Calculated properties

BaPb3Se4 (Cmmm); r²SCAN (remark: doubtful); harmonic mean of the directional hole effective masses 0.175 m_e